Calculated properties

crystal	space group	theory	result
Sb1 Ti1 Zr1	P4/nmm	r²SCAN	closest Ti–Ti contact distance 2.80 Å; d$_{NN}$(Ti–Sb) 2.83 Å; d$_{NN}$(Zr–Sb) 2.93 Å
B2 Ba1 Li4 N4	P-1	r²SCAN	d$_{NN}$(B–N) 1.33 Å; d$_{NN}$(Li–N) 1.96 Å; d$_{NN}$(Ba–B) 2.83 Å
carbon	Immm	r2SCAN+rVV10	closest C–C contact distance 1.38 Å
Y3Ni2Si3	Cmcm	r²SCAN	d$_{NN}$(Ni–Si) 2.37 Å; d$_{NN}$(Y–Si) 2.88 Å
At1 Lu1 S1	Pmmn	r2SCAN+rVV10	d$_{NN}$(Lu–S) 2.65 Å; d$_{NN}$(Lu–At) 3.06 Å
Hf3MoRu2	P4/mmm	r²SCAN	d$_{NN}$(Hf–Ru) 2.79 Å; d$_{NN}$(Hf–Mo) 2.85 Å
Y3C2Bi	P63/mmc	r²SCAN	d$_{NN}$(Y–C) 2.40 Å; d$_{NN}$(Y–Bi) 3.48 Å
Hf2 N2 Te1	P-3m1	r²SCAN	d$_{NN}$(Hf–N) 2.15 Å; d$_{NN}$(Hf–Te) 3.09 Å